DFT results

scalar-relativistic r2SCAN run on single gas-phase pair of neutral Ne and Rb atoms, lowest-lying state found, rV(r)/(Z_1Z_2) in atomic units (remark: not checked against measurements) finished: screening function (1.1 Å apart) = 0.00960, screening function (1.2 Å apart) = 0.00740, screening function (1.3 Å apart) = 0.00571, screening function (1.4 Å apart) = 0.00435, screening function (1.5 Å apart) = 0.00326, screening function (1.6 Å apart) = 0.00241
DFT-PBEsol run on Ta(110) with 25% of its top-layer atoms replaced by Ti (remark: the added element's arrangement is assumed) finished: work function = 4.75 eV
LAK on r2SCAN geometries run on non-crystalline In–Ga–Zn oxide with [In]:[Ga]:[Zn] = 4:1:1, O atom (bonded to 3 In and 1 Zn at 2.09 to 2.28 Å), pristine, quenched model 4 (remark: such values missed their lab check; a learned potential made the glass) finished: quadrupole coupling C_Q of ¹⁷O = 1.32 MHz
HSE06 on r2SCAN+rVV10 geometries run on HfO2 in the tetragonal P42/nmc structure with Y replacing 6.25% of the cations, charge-balanced by vacancies on 1.56% of the O sites, coherent with the (001) plane of the polar phase at 0% biaxial strain, in its own most stable orientation, one SQS supercell (Hf30Y2O63) (remark: not checked against measurements; the tetragonal cell is distorted, and is tetragonal only on average) finished: calculated band gap (counting any defect levels) = 6.05 eV
CCSD(T) with measured sublimation enthalpies run on the reaction MoCl5(g) + 5/2 H2(g) → Mo(s) + 5 HCl(g) finished: reaction enthalpy at 298 K = -1.01 eV
HISS run on β-Si3N4 (P63/m), gold replacing silicon (AuSi), net magnetization 0 μB (q = -1), 1 μB (q = -2), metastable geometry for q = -2 (remark: the spin is unsure; a lower electronic state was found; such values missed their lab check) finished: emission width at 0 K (electron capture at charge -1) = 0.41 eV, emission width at 0 K (hole capture at charge -2) = 0.41 eV
B2GP-PLYP-D3(BJ)//ωB97X-D3(BJ) run on gaseous B(SiH3), name: (silyl)boron (remark: not checked against measurements) finished: anion vertical detachment energy = 1.08 eV
r2SCAN + T-matrix and Boltzmann transport run on rutile SnO2 (P42/mnm), carbon replacing tin (CSn), charge state 0, off-center C resembling a vacancy-interstitial pair, defect density 1e20 cm⁻³, directional average (remark: this method missed its lab check) finished: lattice thermal conductivity at 300 K (free paths limited by boundaries to 20 nm) = 8.24 W/(m K), lattice thermal conductivity at 300 K (free paths limited by boundaries to 100 nm) = 12.6 W/(m K), lattice thermal conductivity at 300 K (free paths limited by boundaries to 1000 nm) = 17.9 W/(m K)
B2GP-PLYP-D3(BJ)//ωB97X-D3(BJ) run on CH2C(O)OH + H⁺ + 2e⁻ channel in the electron ionization of gas-phase AcOH, parent molecule: acetic acid (remark: this method's mean absolute error is over its lab check's limit) finished: thermochemical threshold energy at 0 K = 17.69 eV
r2SCAN+rVV10 run on GaN (wurtzite), Zn content 16.7% and Zr content 16.7% of cation sites, (0001) thin film under -2% biaxial strain, one quasirandom Ga32Zn8Zr8N48 supercell, monodomain state (remark: not checked against measurements) finished: piezoelectric constant e33 = 1.22 C/m², piezoelectric constant e31 = -0.67 C/m², piezoelectric constant e15 = -0.42 C/m², piezoelectric constant e31,f of a clamped film = -1.15 C/m²
rev-vdW-DF2 run on decomposition of surface-bound SiBrCH3 to surface-bound CH3 and SiBr on silicon-terminated Mo3Si(110) finished: C-Si distance in the transition state (breaking bond) = 2.63 Å, magnitude of the transition state's imaginary frequency (rigid slab) = 77 cm-1, net Bader charge on the adsorbate in the transition state = -0.35 e, zero-point correction to the forward barrier = -0.02 eV
optB88-vdW//rev-vdW-DF2 run on the reaction Al(CH3)3Cl* → Al(CH3)3* + Cl* on Al/Ir-terminated IrAl(110) (remark: this method puts whole depositions too far uphill; a bond is so stretched that an adsorbate may be little more than its pieces) finished: reaction energy (each species adsorbed separately) = -0.49 eV
DD-PBE0 run on H_i defect in amorphous In-Ga-Zn oxide, cation ratio In:Ga:Zn = 3:2:1, simulation cell of 174 atoms, sample ID 2 (remark: a learned potential made the glass; not checked against measurements) finished: transition level below conduction band (+1/-1, between each charge's most stable site, counting only the hydride at -1) = -0.54 eV, transition level below conduction band (+1/-1, between each charge's most stable site) = 0.01 eV
rev-vdW-DF2 run on AlHMe2 adsorbed on bare RuAl(110), adsorbed as the whole molecule, 1.00 per square nanometre (remark: the same calculation in r2SCAN+rVV10 missed its lab check; partly dissociated, with a bond stretched by over 18%; counts from the monomer, though the vapour can be largely dimers; at best metastable, as a reacted form is lower in r2SCAN+rVV10) finished: adsorption energy (negative if bound) = -2.60 eV
r2SCAN+rVV10 run on TiI4 adsorbed on bare Ir(111), coverage 0.98 per nm², intact (remark: partly dissociated, with a bond stretched by over 18%; at best metastable, as a reacted form is lower in r2SCAN+rVV10) finished: net Bader charge on the adsorbate = 0.58 e, work function change on adsorption = -1.28 eV
DFT (r2SCAN) run on bixbyite In2O3 (Ia-3), yttrium replacing indium (YIn), q = 0, 6-fold coordinated In site, host In–O bond lengths 2.13–2.23 Å (remark: such values missed their lab check, which had only other elements) finished: initial-state In 3d binding-energy shift from the perfect crystal (mean over 6 atoms 3.4 Å from the defect's centre) = 0.01 eV, initial-state In 3d binding-energy shift from the perfect crystal (one atom 3.9 Å from the defect's centre) = 0.02 eV, initial-state In 3d binding-energy shift from the perfect crystal (one atom 5.1 Å from the defect's centre) = -0.04 eV